When Ac2MgTe7 (Cmmm, no. 65) is calculated with r²SCAN+rVV10, the width of the transparency window above the lowest plasmon is 0.00 eV, the width of the hyperbolic energy window is 1.91 eV, the CIELAB chroma C*_ab is 37, the lightness L* is 68, the CIELAB a* is 20 and the yellowness (b*) is 32.